Simulation summary

According to PBEsol, MgScPtRh (F-43m) has a Hill-averaged Poisson ratio of 0.374, a longitudinal sound speed in the polycrystalline material of 4.538 km/s, a speed of sound (shear waves, polycrystal) of 2.039 km/s and an elastic-constant Debye temperature TD of 273.1 K.

According to vdW-DF-C09, AuLaOSe (P4/nmm) has an E_f of -2.00 eV/atom.

According to r2SCAN, Ga2MgSc (P4/mmm) (remark: doubtful) has an average band velocity magnitude at EF of 8.253 10⁵ m/s.

At the r2SCAN level, Ga3NP2 (Imm2) shows an atomic volume of 16.9 Å³/atom.